DFT results

- Cl6 Cu1 In1 La1 Tl1 [R3]: hybrid DFT (HSE06) (remark: doubtful: it includes the strain energy of another functional's geometry) energy of mixing ΔE$_{mix}$ (reference states: TlLaIn$_{2}$Cl$_{6}$ and TlLaCu$_{2}$Cl$_{6}$, both in space group R3) 69.53 meV/atom